With r2SCAN, we obtain for Hf17Ge18 [#63] a cell volume per atom of 18.1 A^3/atom. With DD-r2SCANH, we obtain for wurtzite MgS [#186] a calculated band-gap energy of 5.70 eV. Calculations on SeO3 [#148] with r2SCAN+rVV10 yield a calculated smallest valence-to-conduction band separation at the same k-point of 3.27 eV. With r2SCAN, we obtain for Zr2B2C [#166] an enthalpy of formation of -1.00 eV/atom. Calculations on La15AgCu16O48 [#8] with r2SCAN+U yield a shear modulus G of 74 GPa and a modulus of elasticity of 191 GPa. Calculations on Cd2(PO4)F [C2/c] with HSE06 yield an enthalpy of formation of -2.04 eV/atom. Calculations on Hf5ZrC6 [#12] with r2SCAN yield a cell volume per atom of 12.6 A^3/atom. Calculations on the (112) surface of Ba6Ti3Te2O18 [#8] with r2SCAN yield a surface energy of 0.90 J/m2. Calculations on the (031) surface of Na2Pt8P [#38] with r2SCAN yield a surface energy of 1.31 J/m2. Calculations on the (100) surface of LaNb7S16 [#51] with r2SCAN+rVV10 yield a work function φ of 6.13 eV. Calculations on NdAlO3 [#167] with r2SCAN yield a minimum directional electron effective mass of 0.85 m0, an electron effective mass in the heaviest direction of 0.90 m0, an interband spacing to the next-higher band at the electron band edge of 0.00 eV, a minimum interband spacing to the next-higher band over near-edge electron states of 0.00 eV, an energy separation between the CBM and the opposite-spin conduction band edge of 0.00 eV and a minimum eigenvalue of the hole effective-mass tensor of 1.73 m0. With r2SCAN, we obtain for Fe8AuAl [Pmma] a max. atomic moment of 3.11 μ_B, a volume magnetization μ_0M of 1.95 T, a Fermi-level spin polarization magnitude of 47 % and an energy of the lowest non-ferromagnetic order relative to the ferromagnetic state of 44 meV per magnetic atom.